DFT results

At the DFT-LDA level, a neutral native Ge interstitial (Ge_i) in cubic Ge3N4 (#220) (28-atom host supercell) shows a theoretical gap between filled and empty levels of 0.033 eV. At the GGA-PBEsol level, a neutral Th-on-Pd antisite in ThPd4Al8 (C2/m) (26-atom cell) shows a density of states within about 0.4 eV of the Fermi level of 0.390 states/eV per atom.